Calculated properties

## MnNiO4V (Imma)
r²SCAN results
volume: 11 Å^3/atom

## PbBiTh4N4 (P4/mmm)
r²SCAN+rVV10 results
theoretical density: 9.99 g/cm^3
energy above the lowest-energy combination of other phases: 0 meV atom⁻¹
cohesive energy: 6.69 eV atom⁻¹
electronic DOS g(E_F): 0.38 per eV per atom

## Si2O3(SO4) (Cm)
r²SCAN0 results
net magnetic moment μ: 0.0 μB per atom

## ZrVGe (I4/mmm)
r²SCAN results
E_form: -0.8 eV atom⁻¹